crystal; space group; functional; calculated E_g (G0W0, no excitonic correction) [eV]
wolframite-type MgWO4; P2/c; G0W0 from r²SCAN, before the exciton; 5.40